DFT results

| compound | symmetry | system | method | remark | result | experiment |
|---|---|---|---|---|---|---|
| PtIn2 | Fm-3m | Mg substituting for In, 1 in 16 | mTASK | - | density of states within about 0.4 eV of the Fermi energy 0.363 states/eV per atom | - |
| ordered Mg$_{0.5}$Cd$_{0.5}$Pt$_{2}$Ga | Cmmm | - | rev-vdW-DF2 | - | calculated band gap 0.00 eV | - |
| Ta$_{2}$PdSe$_{6}$ | C2/m | Ta$_\text{Pd}^{×}$ defect, 45-site supercell, all Δμ = 0 relative to the elemental phases | r2SCAN-L | doubtful: it includes the strain energy of another functional's geometry | defect formation energy 0.72 eV | - |
| Hf2ZrTiN4 | P4mm | S substituting for N (next to 1 Hf, 1 Ti and 4 Zr), 1 in 16 | PBEsol | - | substitutional energy 3.05 eV | - |
| Cs$_{2}$KAu$_{3}$C$_{6}$ | C2/m | - | r2SCAN | - | harmonic average of the effective mass of holes over crystal directions 0.699 mₑ; energy of mixing ΔE$_{mix}$ (reference states: CsAuC$_{2}$ and KAuC$_{2}$, both in space group P4/mmm) 10.58 meV atom⁻¹ | - |
| MgLaZn | P31m | Ni substituting for Zn (next to 6 La and 3 Mg), 1 in 9 | r2SCAN | - | substitutional energy 0.32 eV | - |
| LaPt3Al2 | Cmcm | - | HSE06 | - | density of states within about 0.4 eV of the Fermi energy 0.384 states/eV per atom | - |
| (001) TiTa$_{2}$Ge$_{6}$ surface | C222 | d$_{slab}$ = 20.2 Å | HSE06 | - | calculated band gap 0.00 eV | - |
| La2CuZnSi2 | P-6m2 | neutral Si vacancy (next to 3 Zn), 24-atom cell | HSE06 | - | density of states within about 0.4 eV of the Fermi energy 0.603 states/eV per atom | - |
| GaAl$_{2}$P$_{3}$ | C222$_{1}$ | - | MACE-MPA-0+D3(BJ) (machine-learned potential) | - | volume per atom 20.2 Å³/atom | - |
| ZrIrPdAl | F-43m | neutral Al vacancy, 32-atom cell, from the pure elements | r2SCAN-L | - | defect formation energy 2.32 eV | - |
| Ta2NbVO10 | Amm2 | Mo substituting for Ta (site 1 of 2), 1 in 4 | OFR2 | doubtful: it includes the strain energy of another functional's geometry | substitutional energy 2.95 eV | - |
| (11$\bar{2}$0) 2H-gold surface | - | d$_{slab}$ = 5.7 Å | SevenNet-0 (machine-learned potential) | - | surface energy γ 0.84 J m⁻² | Au (fcc, Fm-3m): mean surface energy 1.4 J/m² (solid surface tension) |
| Ge$_{2}$Bi$_{2}$Te$_{5}$ | P1 | Br$_\text{Te}$ defect (site 10 of 10), on 1 of 20 sublattice sites | PBEsol | - | unit-cell parameter a 7.435 Å; lattice parameter b 7.458 Å; unit-cell parameter c 11.29 Å; average of the 5 shortest interatomic distances from the doping site 3.161 Å; change in cell volume per atom 0.016 % | - |
| MnAu5Ni6 | Pmm2 | - | BEEF-vdW | - | net spin moment 0.49 μB per atom | - |
| ilmenite cadmium metastannate | R$\bar{3}$ | Rh$_\text{Sn}$ defect, on 1 of 8 sublattice sites | BLYP | - | net spin magnetisation per cell 1 μ_B; maximum atom-resolved spin moment 0.543 μ_B | - |
| Ir$_{2}$CoZn | - | (110) slab, approximately 8 Å thick, with Ru on the outermost Co sites | LDA | doubtful | vacuum work function 5.21 eV | - |
| La$_{8}$Bi$_{3}$Te$_{4}$Se | R$\bar{3}$m | S$_\text{Te}$ defect (site 2 of 2), on 1 of 8 sublattice sites | r2SCAN | - | density of states within about 0.4 eV of the Fermi energy 0.529 states/eV per atom | - |
| Ca$_{3}$ScCoO$_{6}$ | R$\bar{3}$c | Mg$_\text{Co}$ defect, on 1 of 4 sublattice sites | PBEsol | - | net spin magnetisation per cell 1 μ_B; maximum atom-resolved spin moment 0.278 μ_B | - |
| TiIrGe | Pnma | neutral H interstitial, 24-atom cell | HISS | - | density of states within about 0.4 eV of the Fermi energy 0.460 states/eV per atom | - |
| (101) Hf$_{4}$NiSn surface | P4/mcc | d$_{slab}$ = 4.2 Å | r2SCAN+rVV10 | - | density of states within about 0.2 eV of the Fermi energy 0.822 states/eV per atom | - |
| titanium sesquioxide (Ti$_{2}$O$_{3}$) | Immm | Zr$_\text{Ti}$ defect, 12.5% Zr doping | PBEsol | - | density of states within about 0.4 eV of the Fermi energy 0.466 states/eV per atom | - |
| (101) Cs$_{2}$SeF$_{4}$Cl$_{2}$ surface | I4/m | d$_{slab}$ = 11.6 Å | HISS+SOC | - | IP 7.12 eV | - |
| K$_{2}$Li$_{2}$RhO$_{4}$ | C2/m | Na$_\text{Li}$ defect, 25% Na doping | HSE06 | - | calculated HOMO-LUMO gap 1.647 eV; net spin magnetisation per cell 2 μ_B; maximum atom-resolved spin moment 0.608 μ_B | - |